Computed values

formula; symmetry; functional; result
As₂TeS₂; C2; AMSET (on r²SCAN's bands); "μ_n in the cell 57.6 cm2/V·s; μ_h in the photovoltaic cell 13.1 cm2/V·s"
As2S5; Fdd2; derived from diffusion Monte Carlo on cohesion (with LDA's fixed nodes) and from the RPA on formation and cohesion (on r²SCAN's orbitals); cohesive-energy deficit in the random-phase approximation (RPA) 0.06 eV/atom
CuFeO(PO₄); Pnma; r²SCAN+U; calculated band gap 1.46 eV
(111)-oriented Ti₂TaSi₂ surface; P4/mbm; r2SCAN; electron work function 4.32 eV